GGA-PBEsol run on NaGeP (No. 186) finished: electron effective mass = 0.26 mₑ
HSE06 run on Al2SeSTe (Cc) (remark: doubtful) finished: electron effective mass = 0.43 mₑ
LAK run on GeTiO₄ (No. 47) finished: electron effective mass = 0.75 mₑ
r²SCAN run on RuPbO₃ (No. 11) (remark: doubtful) finished: electron effective mass = 1.37 mₑ
r2SCAN+D4 run on AlSiO3 (P-31m) (remark: doubtful) finished: electron effective mass = 2.43 mₑ
r2SCAN+D4+SOC run on Ag₃LiCl₄ (No. 121) finished: electron effective mass = 0.40 mₑ
GGA-PBEsol run on IrNaRb₂Br₆ (No. 164) finished: electron effective mass = 0.93 mₑ
HSE06 run on CrK₃H₆ (No. 225) finished: electron effective mass = 0.61 mₑ